With r²SCAN, we obtain for Ni2HfGa in P63/mmc a worst-axis resistivity scaling figure of merit ρ_0 × λ of 18.3 ×10⁻¹⁶ Ω m². With r²SCAN, we obtain for Pt5Cu7 in P2 a worst-axis resistivity scaling figure of merit ρ_0 × λ of 20.8 ×10⁻¹⁶ Ω m². Calculations on Ti6MnFe5 in Cmmm with r²SCAN yield a worst-axis resistivity scaling figure of merit ρ_0 × λ of 19.3 ×10⁻¹⁶ Ω m². Calculations on CuAg2Au2Zn in Pmc21 with r²SCAN yield a worst-axis resistivity scaling figure of merit ρ_0 × λ of 14.6 ×10⁻¹⁶ Ω m².